Calculated properties

r2SCAN run on Hf2CuGa3 (Cm, No. 8) finished: magnetic moment = 0.00 μ_B/atom
r2SCAN run on Lu7Y8VO16(O2)8(110) surface (Cm, No. 8) (remark: may be polar) finished: surface energy = 0.93 J/m²
r²SCAN+rVV10 run on RbLi6TaO6 (R-3m, No. 166) finished: magnetic moment = 0.00 μ_B/atom
r2SCAN run on YAg7Al5 (Imm2, No. 44), neutral Al vacancy, under aluminum-rich conditions finished: formation enthalpy = 1.01 eV